{"formula": "gaseous MnCp(CO)(SMe2)⁺", "case": "sextet, cation of: carbonyl(cyclopentadienyl)(dimethyl sulfide)manganese", "xc": "ωB97X-D3(BJ)", "remark": "a ground state's spin is unsure", "Hirshfeld ρs(CO ligand)": 0.08, "Hirshfeld spin population on the dimethyl sulfide ligand": 0.10}
{"formula": "WC (tungsten carbide)", "sg": "P-6m2", "case": "WC-type structure, in shear on (10-10) along [0001], other stresses relaxed", "xc": "DFT-r2SCAN", "normal strain εn across the shear plane at γ = 1.4% [%]": 0.0, "normal strain εn across the shear plane at γ = 3.5% [%]": 0.1, "normal strain εn across the shear plane at γ = 7% [%]": 0.4, "normal strain εn across the shear plane at γ = 10.5% [%]": 0.9, "normal strain εn across the shear plane at γ = 12.2% [%]": 1.3, "normal strain εn across the shear plane at γ = 14% [%]": 1.7}
{"formula": "amorphous SiO2 with 4.1 OH per nm²", "case": "band of the rock of CH3 bonded to C (mixed with the rock of CH3 bonded to N; one mode per cell) at the reacting site after the step (O)2Hf(NEtMe)2* + H2O → (O)2Hf(NEtMe)(OH)* + HNEtMe (earlier: Hf(NEtMe)4 binds at O-H and loses NEtMe as HNEtMe, then the grafted group loses NEtMe as HNEtMe to another O-H), 1.5 nm² cell", "xc": "rev-vdW-DF2", "remark": "not checked against measurements; one small patch, and a learned potential made the glass; the product may have lower forms", "surface-normal component of the infrared intensity per cell [km/mol]": 1.4}
{"formula": "monoclinic ZrO2", "case": "La_Zr–Si_Zr pair, charge 0, spin 1/2, about C1 symmetry, nucleus: Zr with 7 O at 2.08 to 2.27 Å, 2.27 Å from the atom with the most spin", "xc": "r2SCAN on HSE06 geometries", "remark": "a lower, rearranged state exists; the isotropic part is numerically unsure by about 3 MHz; the isotropic part lacks core polarization; in a test radical the isotropic part was over 25% off the all-electron value", "isotropic component of the ⁹¹Zr hyperfine tensor [MHz]": 9.52}
{"formula": "second intermediate in the aqueous cleavage of the Si-O bond of Si(C6H5)(OH)2-OSiH3 (a cluster model of a low-k film or a silane's monolayer) by HF with H3O⁺", "case": "3 further explicit waters, etchant at 1 mol/L, its parts already together, associative path; at this point: adduct", "xc": "B3LYP-D4/C-PCM", "r(Si–O_leaving) [Å]": 1.915, "new Si–F bond length [Å]": 1.686, "angle between the newly bound group and the leaving group at the reaction center [°]": 172}
{"formula": "amorphous In-Ga-Zn oxide (In:Ga:Zn = 3:2:1)", "case": "O atom (bonded to 2 Ga and 1 Zn; 3.37 Å from the defect) at an O vacancy holding one H (charge -1; as H on metal; the missing O was bonded to 1 In, 2 Ga and 1 Zn; nearest metals Ga at 1.8 Å, In at 1.9 Å, Ga at 2.3 Å, Zn at 2.3 Å and Ga at 3.5 Å)", "xc": "HSE06 on r2SCAN geometries", "remark": "such values missed their lab check; a learned potential made the glass; metals trap two of the electrons, and in HSE06 such forms are almost never as stable as charge +1", "¹⁷O quadrupole coupling C_Q (eQV_zz/h) [MHz]": 4.72}
{"formula": "β-Si3N4(10-10) functionalized with NH2 at 4.5/nm² and NH at 4.5/nm²", "case": "gain peak (mostly the N-H stretch of NH bonded to two Si; the higher in wavenumber of 2 such) in the infrared difference spectrum (after less before, reacting groups only, field normal to the surface, 20 cm-1 line width) of the step N-H* + Hf(NMe2)4 → N-Hf(NMe2)3* + HNMe2, 1.3 nm² cell", "xc": "r2SCAN+rVV10", "remark": "such values missed their lab check in r2SCAN+rVV10; the product may have lower forms", "harmonic vibrational frequency [cm^-1]": 3556}
{"formula": "α-Ga2O3", "case": "Mg_i, charge +2, no free-carrier scattering, 1e20 defects/cm³", "xc": "HSE06 (partly with r2SCAN force constants) + T-matrix and Boltzmann transport", "remark": "the same calculation in r2SCAN missed its lab check on dopants that give free carriers; the defect's scattering is probably a little low", "average defect scattering rate of 1.5 THz phonons from the force-constant difference alone [ns⁻¹]": 4.7, "average defect scattering rate of 2 THz phonons from the force-constant difference alone [ns⁻¹]": 17, "average defect scattering rate of 3 THz phonons from the force-constant difference alone [ns⁻¹]": 150, "average defect scattering rate of 4 THz phonons from the force-constant difference alone [ns⁻¹]": 150, "average defect scattering rate of 6 THz phonons from the force-constant difference alone [ns⁻¹]": 120, "average defect scattering rate of 8 THz phonons from the force-constant difference alone [ns⁻¹]": 190}